{"compound": "Ru3Pt5", "space_group": "Cmmm", "method": "SCAN", "density of electronic states g(E) within roughly 0.2 eV on either side of the Fermi level [states/eV per atom]": 1.260}